BiPSc4Se2 (space group No. 10)
functional: r2SCAN
remark: metallic, and in good metals electrons carry most of the heat
bulk modulus divided by modulus of rigidity: 1.58
P-wave velocity VP: 5.21 km/s
vt: 3.05 km/s
mean sound velocity vm: 3.38 km/s
Debye temp.: 361 K
minimum phonon thermal conductivity: 0.81 W/(m·K)

Mn2TiW (space group No. 123)
functional: r2SCAN
average QTAIM charge of Ti: 1.30 e
average QTAIM charge of W: -0.20 e
average QTAIM charge of Mn: -0.55 e

CoGeNiO4 (space group No. 91)
functional: r2SCAN+U
modulus of the cobalt nuclear quadrupole coupling e²Qq/h: 21.6 MHz
highest NQR transition frequency for Co: 4.47 MHz
principal EFG component Vzz at the Ge site: 2.10 ×10²¹ V/m²
germanium electric field gradient (EFG) asymmetry parameter: 0.75
modulus of the germanium nuclear quadrupole coupling e²Qq/h: 9.97 MHz
highest NQR transition frequency for Ge: 1.59 MHz

AlIr4La2Si3 (space group No. 115)
functional: r2SCAN
number of electrons in occupied 3p states per Al atom: 2.0
Al 3p-band center vs. EF (occupied states): -4.11 eV
number of electrons in occupied 3p states per Si atom: 2.8
Si 3p-band center vs. EF (occupied states): -4.11 eV

Cu3PO4 (space group P-3m1)
functional: r2SCAN
me* (DOS): 1.2 m_0
effective conduction band density of states (300 K): 3.5e+19 cm^-3
energy difference between the first and second conduction bands: 1.22 eV
effective mass of a hole (m*h): 3.7 m_0
hole DOS mass mdh: 10 m_0
effective density of states for holes at T = 300 K: 8.4e+20 cm^-3

EuMnOTe2 (space group No. 12)
functional: r2SCAN
density of electronic states at εF: 0.87 per eV per atom

Na3Ba7Pd2 (space group Cmmm)
functional: r2SCAN
average QTAIM charge of Na: -0.39 e
average QTAIM charge of Ba: 0.71 e
average QTAIM charge of Pd: -1.90 e

bismuth selenobromide (space group No. 62)
functional: r2SCAN+rVV10
single-crystal elastic constant C44: 13.5 GPa
single-crystal elastic constant C55: 14.2 GPa
single-crystal elastic constant C66: 5.4 GPa

Ba2O9Rh3 (space group No. 197)
functional: r2SCAN
principal EFG component Vzz at the Ba site: 23.9 ×10²¹ V/m²
barium electric field gradient (EFG) asymmetry parameter: 0.00
modulus of the barium nuclear quadrupole coupling e²Qq/h: 137 MHz
highest NQR transition frequency for Ba: 68.3 MHz
principal EFG component Vzz at the Rh site: 6.11 ×10²¹ V/m²
rhodium electric field gradient (EFG) asymmetry parameter: 0.72

Ba2La3Se6 (space group No. 12)
functional: r2SCAN+rVV10
ρλ along the worst axis: 50.7 ×10⁻¹⁶ Ω m²

BaCuIrRh (space group No. 160)
functional: r2SCAN
net magnetic moment μ: 0.24 μB/atom

Mn7SbO8(AsO4) (space group Imma)
functional: r2SCAN+U
average electron effective mass: 0.38 m_0

Cs2HfPu2Se6 (space group No. 12)
functional: r2SCAN+rVV10
principal EFG component Vzz at the Cs site: -11.4 ×10²¹ V/m²
cesium electric field gradient (EFG) asymmetry parameter: 0.15
modulus of the cesium nuclear quadrupole coupling e²Qq/h: 0.942 MHz
highest NQR transition frequency for Cs: 0.201 MHz
principal EFG component Vzz at the Hf site: 1.69 ×10²¹ V/m²
hafnium electric field gradient (EFG) asymmetry parameter: 0.25

TiGa2 (space group I41/amd)
functional: r2SCAN
single-crystal elastic constant C11: 216 GPa
single-crystal elastic constant C12: 74.7 GPa
single-crystal elastic constant C13: 66.1 GPa
single-crystal elastic constant C33: 211 GPa
single-crystal elastic constant C44: 75.2 GPa
single-crystal elastic constant C66: 87.9 GPa

AlFe5V4 (space group No. 123)
functional: r2SCAN
G: 104 GPa
elastic modulus (E): 237 GPa
lateral contraction ratio ν: 0.15
theoretical density: 6.89 g/cm3
inverse volume compressibility: 110 GPa
universal anisotropy factor AU: 0.08

SmHS (space group P-6m2)
functional: r2SCAN
effective mass of conduction electrons within the a–b plane: 0.26 m_0
electron effective mass me* along the c direction: 0.50 m_0